Simulation summary

Be2Se5Zn3 (R3m) was studied in GGA-PBEsol (remark: without LO-TO splitting), where its highest-frequency Γ mode without LO–TO splitting equals 543 cm^-1. Within PET-OMat-S (machine-learned potential), HfIr3 (Pm-3m) (+2.25% shear strain between [001] and [110]) (remark: without LO-TO splitting) is found to have a highest-frequency Γ mode without LO–TO splitting of 174 cm^-1. AgCdCuS4Si (I-4) was studied in HSE06 hybrid DFT (remark: without LO-TO splitting), where its highest-frequency Γ mode without LO–TO splitting equals 511 cm^-1. AlHfIrRu (F-43m) (on the lattice of TiRuIrAl) was studied in PET-OMat-S (machine-learned potential) (remark: without LO-TO splitting), where its highest-frequency Γ mode without LO–TO splitting equals 325 cm^-1. AgNiTi2 (P4mm) was studied in GGA-PBEsol (remark: without LO-TO splitting), where its highest-frequency Γ mode without LO–TO splitting equals 309 cm^-1. Within rVV10, Se4TaTe2Zr2 (P3m1) (remark: without LO-TO splitting) is found to have a highest-frequency Γ mode without LO–TO splitting of 252 cm^-1. Within DFT-LDA, InAlPSb (P2221) (remark: without LO-TO splitting) is found to have a highest-frequency Γ mode without LO–TO splitting of 375 cm^-1. Within DFT-LDA, RhSn2 (Fm-3m) (remark: without LO-TO splitting) is found to have a highest-frequency Γ mode without LO–TO splitting of 166 cm^-1. Al2CoNi (Cm) was studied in GGA-PBEsol (remark: without LO-TO splitting), where its highest-frequency Γ mode without LO–TO splitting equals 394 cm^-1. Within GGA-PBEsol, Pb3Se2Te3Zn2 (R3m) (remark: without LO-TO splitting) is found to have a highest-frequency Γ mode without LO–TO splitting of 188 cm^-1. Within HSE06 hybrid DFT, Hf2W3Mn (R-3m) (on the lattice of Hf2Cr3Mn) (remark: without LO-TO splitting) is found to have a highest-frequency Γ mode without LO–TO splitting of 411 cm^-1. CuGaLa2 (Pmm2) was studied in GGA-PBEsol (remark: without LO-TO splitting), where its highest-frequency Γ mode without LO–TO splitting equals 171 cm^-1.